beta-Si3N4 [P63/m], C on Si's site, charge +1, spin 1/2, about Cs symmetry, nucleus: Si with 4 N at 1.73 to 1.75 Å, 3.35 Å from the atom with the most spin, mean of 2 alike
functional: PBEsol on HSE06 geometries
remark: the isotropic part lacks core polarization
isotropic HFCC of ²⁹Si: 3.37 MHz
axial component b of the ²⁹Si hyperfine tensor (A∥ = a + 2b): -0.56 MHz

α-quartz SiO₂, carbon–vacancy complex (CSi–VSi), charge -3, spin 1/2, about C1 symmetry, nucleus: Si with 4 O at 1.60 to 1.64 Å, 1.6 Å from the atom with the most spin
functional: DD-PBE0 on HSE06 geometries
remark: HSE06, which gave the structure, may spread the hole too far; the isotropic part lacks core polarization
isotropic HFCC of ²⁹Si: 39.7 MHz
axial component b of the ²⁹Si hyperfine tensor (A∥ = a + 2b): -2.31 MHz